We ran DFT-r2SCAN on SrZn2P2 (P-3m1) (temperature: 300) and found that its c-axis lattice thermal conductivity at 300 K from the Boltzmann transport equation with r2SCAN is 6.01 W/(m K).